DFT results

Calculations on rhombohedral Al2 B3 Ga2 N7 (R3m, no. 160) with PBEsol yield a heat of formation of -0.8 eV atom⁻¹.
Calculations on tetragonal MgC2 (magnesium acetylide) (P4_2/mnm, no. 136) (+1.5% biaxial strain in the (110) plane) with r2SCAN50 yield a calculated VBM–CBM gap of 6.6 eV.